First-principles data

With DD-PBE0 on HSE06 geometries, we obtain for Ta on Zr's site next to Y on Zr's site in monoclinic ZrO2 (P21/c) (charge -1, spin 1/2, about C1 symmetry, nucleus: Zr with 7 O at 2.05 to 2.28 Å, 3.43 Å from the atom with the most spin) a spin density integrated over the atom's Voronoi cell of 0.013 electrons.

Calculations on Rh on the Hf site (Rh_Hf) in HfZrO4 (HZO) (Pc) (polar orthorhombic phase, Hf and Zr in alternate (001) planes, charge +1, spin 1, about C1 symmetry, nucleus: Rh with 6 O at 1.80 to 2.07 Å, part of the defect and with the most spin) with HSE yield a spin density integrated over the atom's Voronoi cell of 1.090 electrons, a s-projected spin magnetization within the atom's PAW sphere of 0.003 electrons, a p-projected spin magnetization within the atom's PAW sphere of 0.002 electrons, a d-projected spin magnetization within the atom's PAW sphere of 1.073 electrons and a f-orbital spin population in the atom's PAW sphere of 0.002 electrons.

With r2SCAN on HSE06 geometries, we obtain for Nb on Hf's site next to interstitial H in monoclinic HfO2 (P21/c) (charge -1, spin 1/2, about C1 symmetry, nucleus: Nb with 1 H at 1.76 Å and 7 O at 2.08 to 2.32 Å, part of the defect and with the most spin) a spin density integrated over the atom's Voronoi cell of 0.769 electrons.

Calculations on Te on As's site next to a vacancy of Ga in zinc-blende GaAs (F-43m) (charge 0, spin 1, about C3v symmetry, nucleus: Ga with 4 As at 2.45 to 2.46 Å, 4.85 Å from the atom with the most spin, mean of 3 alike) with PBEsol on HSE06 geometries (remark: the ground state is unsure; probably depends on the cell's size) yield a spin density integrated over the atom's Voronoi cell of 0.001 electrons.

Calculations on Al on the Si site adjacent to Al on the Si site (Al_Si–Al_Si) in hafnon (hafnium orthosilicate) (charge -1, spin 1/2, about Cs symmetry, nucleus: Al with 4 O at 1.70 to 1.81 Å, part of the defect, 1.81 Å from the atom with the most spin) with DD-PBE0 on HSE06 geometries (remark: this charge is never the stable one) yield a spin density integrated over the atom's Voronoi cell of -0.005 electrons.

Calculations on the Li interstitial adjacent to C on the Si site (Li_i–C_Si) in low quartz (silicon dioxide) (charge 0, spin 1/2, about C1 symmetry, nucleus: Si with 4 O at 1.61 to 1.62 Å, 2.92 Å from the atom with the most spin) with HSE yield a spin density integrated over the atom's Voronoi cell of 0.014 electrons, a s-projected spin magnetization within the atom's PAW sphere of 0.001 electrons, a p-projected spin magnetization within the atom's PAW sphere of 0.004 electrons and a d-projected spin magnetization within the atom's PAW sphere of 0.005 electrons.

Calculations on the Ni interstitial adjacent to a substitutional B impurity (Ni_i–B_Si) in silicon-I (charge 0, spin 1/2, about Cs symmetry, nucleus: Si with 4 Si at 2.36 to 2.44 Å and 1 Ni at 2.44 Å, 2.44 Å from the atom with the most spin, mean of 2 alike) with HSE yield a spin density integrated over the atom's Voronoi cell of 0.017 electrons, a s-projected spin magnetization within the atom's PAW sphere of 0.001 electrons, a p-projected spin magnetization within the atom's PAW sphere of 0.010 electrons and a d-projected spin magnetization within the atom's PAW sphere of -0.001 electrons.

Calculations on Hf on Si's site next to a vacancy of N in beta-Si3N4 (P63/m) (charge 0, spin 1/2, on the N site with 3 Si at a mean 1.73 Å, about Cs symmetry, nucleus: Si with 3 N at 1.72 to 1.79 Å, 2.66 Å from the atom with the most spin) with r2SCAN on HSE06 geometries yield a spin density integrated over the atom's Voronoi cell of 0.199 electrons.

With PBEsol on HSE06 geometries, we obtain for Ta on the Si site (Ta_Si) in 4H-silicon carbide (4H polytype, charge 0, spin 1/2, on the quasi-cubic site of Si, about C1 symmetry, nucleus: Si with 4 C at 1.85 to 1.89 Å, 3.15 Å from the atom with the most spin, mean of 2 alike) (remark: not fully relaxed) a spin density integrated over the atom's Voronoi cell of 0.019 electrons.

With PBEsol on HSE06 geometries, we obtain for Ga on P's site in zinc-blende InP (F-43m) (charge +3, spin 1/2, about Cs symmetry, nucleus: Ga with 1 P at 2.67 Å and 3 In at 2.78 to 3.02 Å, part of the defect and with the most spin) (remark: this charge is never the stable one) a spin density integrated over the atom's Voronoi cell of 0.246 electrons.

Calculations on Ti on Mg's site next to a vacancy of Mg in MgO (Fm-3m) (charge -1, spin 1/2, about Cs symmetry, nucleus: Ti with 6 O at 1.95 to 2.17 Å, part of the defect and with the most spin) with DD-PBE0 on HSE06 geometries yield a spin density integrated over the atom's Voronoi cell of 0.896 electrons.

Calculations on the Si–vacancy pair (Va_C–Si_C) in C (carbon) (Fd-3m) (charge -1, spin 1/2, about C2h symmetry, nucleus: C with 4 C at 1.53 to 1.55 Å, 2.47 Å from the atom with the most spin, mean of 4 alike) with r2SCAN on HSE06 geometries yield a spin density integrated over the atom's Voronoi cell of 0.013 electrons.